Computed values

* Ni3Al4 (C2/m): EAM (force field) lowest Γ-point phonon frequency excluding acoustic modes (imaginary reported as negative) 118.7 cm^-1